| Compound | System | Method | Remark | Core-level Ga 2p3/2 binding-energy shift (relative to the substrate's own line) [eV] |
|---|---|---|---|---|
| bare (010) face of beta-Ga2O3 | surface Ga atom (bonded to 3 O, and to Cl of the adsorbate; 0.1 Å below the adsorbate-free surface's top heavy atom; one of 2 alike) beside the adsorbed product of the step HfCl4 → HfCl3* + Cl*, surface concentration Γ = 0.73 nm⁻² | HSE06 ΔSCF on r2SCAN+rVV10 geometries | its lab check passed, but had no case like this; the surface is metastable, as it has a lower form; the product may have lower forms | 0.66 |